DFT results

With DFT-PBEsol, we obtain for rhombohedral In2Al2P3Sb (No. 160) (using the Ga2Al2P3Sb cell parameters) (remark: without LO-TO splitting) a highest-frequency Γ mode without LO–TO splitting of 480 cm⁻¹. With SCAN, we obtain for tetragonal HfZrMo2Si2 (No. 107) a mean density of states in a window of roughly ±0.2 eV centred on EF of 0.479 states/eV per atom.